{"formula": "H-terminated Si(100)-(2×1), one H per dimer atom", "case": "etch step (*Si)2(*SiH)SiH + HBr(g) → (*Si)2(*SiH)SiBr + H2(g) (HBr replacing H), cell area 1.18 nm²", "xc": "r2SCAN+rVV10", "d(Si–Br) of the new bond in the product [angstrom]": 2.25}